{"compound": "As4 Ca2 Mn1 Pd3", "space_group": "P-4m2, tetragonal", "system": "Cd_Ca center, 1 of 8 replaced", "method": "GGA-PBEsol", "remark": "doubtful", "total spin moment per cell [Bohr magnetons]": 13.14}
{"compound": "As5 Ga6 In2 Sb3", "space_group": "P3m1, trigonal", "system": "S_As center (site 3 of 5), 1 of 15 replaced", "method": "GGA-PBEsol", "remark": "doubtful", "total spin moment per cell [Bohr magnetons]": 0.497, "largest local spin magnetic moment μ_spin [Bohr magnetons]": 0.038}
{"compound": "Ca1 F6 Ti1", "space_group": "Fm-3m, cubic", "system": "O_F center, 1 of 24 replaced", "method": "r²SCAN", "total spin moment per cell [Bohr magnetons]": 1, "largest local spin magnetic moment μ_spin [Bohr magnetons]": 0.775}
{"compound": "LiZn2AlO4", "space_group": "I-42m", "system": "neutral Li-on-Al antisite, 40-atom cell", "method": "r²SCAN", "total spin moment per cell [Bohr magnetons]": 2, "largest local spin magnetic moment μ_spin [Bohr magnetons]": 0.268}
{"compound": "H5 Mg1 Rb3", "space_group": "I4/mcm, tetragonal", "system": "Bi_Mg center, 1 of 4 replaced", "method": "GGA-PBEsol", "total spin moment per cell [Bohr magnetons]": 1, "largest local spin magnetic moment μ_spin [Bohr magnetons]": 0.234}
{"compound": "Ca1 H1 P1 Zn1", "space_group": "P63mc, hexagonal", "system": "V_H (q = 0) center, calculated in a cell of 32 atoms", "method": "GGA-PBEsol", "total spin moment per cell [Bohr magnetons]": 0.930, "largest local spin magnetic moment μ_spin [Bohr magnetons]": 0.086}
{"compound": "ScMnRh6", "space_group": "Pmmm", "system": "neutral Sc vacancy, 32-atom cell", "method": "HSE06", "total spin moment per cell [Bohr magnetons]": 0.009, "largest local spin magnetic moment μ_spin [Bohr magnetons]": 4.257}
{"compound": "AgGa2S3I", "space_group": "Cm", "system": "N substituting for S (next to 2 Ag and 2 Ga), 1 in 15", "method": "GGA-PBEsol", "remark": "doubtful: it relaxed to a cell whose proportions differ from the given one's by over 8%", "total spin moment per cell [Bohr magnetons]": 0.914, "largest local spin magnetic moment μ_spin [Bohr magnetons]": 0.214}
{"compound": "As4 Au2 Ba3 Zn2", "space_group": "P-3m1, trigonal", "system": "Co_Au center, 1 of 6 replaced", "method": "GGA-PBEsol", "remark": "doubtful: the moment doesn't fit the electron count, so bands are partly filled on this k-mesh", "total spin moment per cell [Bohr magnetons]": 1.503, "largest local spin magnetic moment μ_spin [Bohr magnetons]": 1.151}
{"compound": "ZnAl2GeN4", "space_group": "I-42m", "system": "Bi substituting for Zn, 1 in 5", "method": "r²SCAN", "remark": "doubtful: the moment doesn't fit the electron count, so bands are partly filled on this k-mesh", "total spin moment per cell [Bohr magnetons]": 0.528, "largest local spin magnetic moment μ_spin [Bohr magnetons]": 0.047}
{"compound": "chalcopyrite CuGaSe2", "space_group": "I-42d, tetragonal", "system": "Ti_Ga center, 1 of 8 replaced", "method": "PBEsol+SOC", "total spin moment per cell [Bohr magnetons]": 0.924, "largest local spin magnetic moment μ_spin [Bohr magnetons]": 0.753, "maximum magnitude of the site-projected orbital moment [Bohr magnetons]": 0.024}
{"compound": "B2 Ca1 O6 Sn1", "space_group": "R-3, rhombohedral", "system": "H_i (q = 0) center, calculated in a cell of 40 atoms", "method": "LDA", "total spin moment per cell [Bohr magnetons]": 1, "largest local spin magnetic moment μ_spin [Bohr magnetons]": 0.386}
{"compound": "Sr2NiPoO6", "space_group": "C2/m", "system": "N substituting for O (5-fold site), 1 in 18", "method": "r2SCAN+rVV10", "total spin moment per cell [Bohr magnetons]": 1, "largest local spin magnetic moment μ_spin [Bohr magnetons]": 0.515}
{"compound": "wolframite-type MgMoO4", "system": "Ir_Mg center, 1 of 4 replaced", "method": "LDA", "remark": "doubtful", "total spin moment per cell [Bohr magnetons]": 0.302, "largest local spin magnetic moment μ_spin [Bohr magnetons]": 0.056}
{"compound": "zinc-blende BeS", "space_group": "F-43m", "system": "Ru substituting for Be, 1 in 27", "method": "r2SCAN+D3(BJ)-ATM", "total spin moment per cell [Bohr magnetons]": 2, "largest local spin magnetic moment μ_spin [Bohr magnetons]": 1.168}
{"compound": "trilayer nickelate La4Ni3O8", "system": "As_Ni center (site 2 of 2), 1 of 6 replaced", "method": "HSE06", "total spin moment per cell [Bohr magnetons]": 5, "largest local spin magnetic moment μ_spin [Bohr magnetons]": 1.528}
{"compound": "Ba1 La2 O4", "space_group": "Cmcm, orthorhombic", "system": "P_O center (next to 2 Ba and 2 La), x_P = 12.5%", "method": "r²SCAN", "remark": "doubtful", "total spin moment per cell [Bohr magnetons]": 0.143, "largest local spin magnetic moment μ_spin [Bohr magnetons]": 0.100}
{"compound": "Cr1 Li2 Na1 O4", "space_group": "I-42m, tetragonal", "system": "V_Cr (q = 0) center, calculated in a cell of 32 atoms", "method": "mTASK", "remark": "doubtful: the moment doesn't fit the electron count, so bands are partly filled on this k-mesh", "total spin moment per cell [Bohr magnetons]": 5.284, "largest local spin magnetic moment μ_spin [Bohr magnetons]": 0.992}
{"compound": "plumboselite (Pb3SeO5)", "system": "In_Se center, 1 of 4 replaced", "method": "r²SCAN", "total spin moment per cell [Bohr magnetons]": 1, "largest local spin magnetic moment μ_spin [Bohr magnetons]": 0.296}
{"compound": "inverse spinel Mg2TiO4", "space_group": "Imma, orthorhombic", "system": "N_O center (next to 3 Mg and 1 Ti), 1 of 16 replaced", "method": "GGA-PBEsol", "total spin moment per cell [Bohr magnetons]": 1, "largest local spin magnetic moment μ_spin [Bohr magnetons]": 0.552}
{"compound": "H1 In1 O2", "space_group": "P213, cubic", "system": "Pb_In center, 1 of 8 replaced", "method": "optB86b-vdW", "remark": "doubtful: the moment doesn't fit the electron count, so bands are partly filled on this k-mesh", "total spin moment per cell [Bohr magnetons]": 0.526, "largest local spin magnetic moment μ_spin [Bohr magnetons]": 0.124}
{"compound": "La2 O5 Sn1", "space_group": "Pbam, orthorhombic", "system": "Bi_Sn center, 1 of 4 replaced", "method": "r²SCAN", "total spin moment per cell [Bohr magnetons]": 0.980, "largest local spin magnetic moment μ_spin [Bohr magnetons]": 0.140}
{"compound": "As4 Ga4 In3 P3", "space_group": "R3m, rhombohedral", "system": "Cd_In center (next to 4 As), 1 of 9 replaced", "method": "r2SCAN+D3(BJ)-ATM", "remark": "doubtful: the moment doesn't fit the electron count, so bands are partly filled on this k-mesh", "total spin moment per cell [Bohr magnetons]": 0.545, "largest local spin magnetic moment μ_spin [Bohr magnetons]": 0.053}
{"compound": "La2Sn2O7 pyrochlore", "system": "H_O center (next to 4 La), 1 of 28 replaced", "method": "GGA-PBEsol", "remark": "doubtful", "total spin moment per cell [Bohr magnetons]": 0.213, "largest local spin magnetic moment μ_spin [Bohr magnetons]": 0.012}
{"compound": "Au2 Co1 In2", "space_group": "P3m1, trigonal", "method": "HISS", "remark": "doubtful", "total spin moment per cell [Bohr magnetons]": 12.04}
{"compound": "Mg1 S1 Se5 Zn5", "space_group": "Cm, monoclinic", "system": "V_Zn (q = 0) center (site 1 of 5), calculated in a cell of 36 atoms", "method": "r2SCAN+D3(BJ)", "remark": "doubtful: the moment doesn't fit the electron count, so bands are partly filled on this k-mesh", "total spin moment per cell [Bohr magnetons]": 0.979, "largest local spin magnetic moment μ_spin [Bohr magnetons]": 0.141}
{"compound": "Ba2 I1 K1 O6", "space_group": "R-3, rhombohedral", "system": "F_i (q = 0) center, calculated in a cell of 30 atoms", "method": "r2SCAN+rVV10", "total spin moment per cell [Bohr magnetons]": 1, "largest local spin magnetic moment μ_spin [Bohr magnetons]": 0.516}
{"compound": "Fe1 Li1 Mg1 O3", "space_group": "C2, monoclinic", "system": "Co_Fe center, 1 of 8 replaced", "method": "GGA-PBEsol", "total spin moment per cell [Bohr magnetons]": 1.038, "largest local spin magnetic moment μ_spin [Bohr magnetons]": 3.742}
{"compound": "In1 Nb1 O4", "space_group": "P2/c, monoclinic", "system": "Pt_In center, 1 of 8 replaced", "method": "LDA", "total spin moment per cell [Bohr magnetons]": 0.999, "largest local spin magnetic moment μ_spin [Bohr magnetons]": 0.506}
{"compound": "S3 Se1 Sn1 V1", "space_group": "Ima2, orthorhombic", "system": "Cl_Se center, x_Cl = 16.7%", "method": "HISS", "total spin moment per cell [Bohr magnetons]": 7.004, "largest local spin magnetic moment μ_spin [Bohr magnetons]": 1.811}
{"compound": "Al1 Fe1", "space_group": "Pm-3m, cubic", "system": "Pt_Al center, 1 of 16 replaced", "method": "WC", "remark": "doubtful", "total spin moment per cell [Bohr magnetons]": 9.328}
{"compound": "TaCl4", "space_group": "C2/m", "system": "neutral Cl vacancy (site 2 of 3), 40-atom cell", "method": "optB88-vdW", "remark": "doubtful: the moment doesn't fit the electron count, so bands are partly filled on this k-mesh", "total spin moment per cell [Bohr magnetons]": 0.840, "largest local spin magnetic moment μ_spin [Bohr magnetons]": 0.116}